Task: estimate the optB88-vdW//r2SCAN+rVV10 result for HfCl4 adsorbed on a full inhibitor layer of butylsilane (bound by SiH3(nBu) → SiC4H11* + ½ H2; 6.1 per nm²), less one molecule per cell, on pristine Cu(111) (slab cell with a surface area of 1.48 nm²) (remark: not checked against measurements).
Answer: E$_{ads}$ of the molecule (negative = bound) -0.65 eV

Q: What does HSE06-D3(BJ)//r2SCAN+rVV10 give for the reaction Si-H* + Ru(dmbd)(CO)3 → Si-Ru(CO)3(dmbd·H)* (Ru(dmbd)(CO)3 = tricarbonyl(2,3-dimethylbutadiene)ruthenium) on β-Si3N4(0001) with 6.0 Si-H and 6.0 NH per nm² (1.50 nm² cell) (remark: r2SCAN+rVV10 missed its lab check on barriers)?
A: The activation energy from the adsorbed state is 1.86 eV and the apparent activation energy relative to the separated reactants is 1.13 eV.